First-principles data

Calculations on PdSbSe (space group P213) with r²SCAN yield a bulk resistivity at room temperature of 46.0 μΩ cm.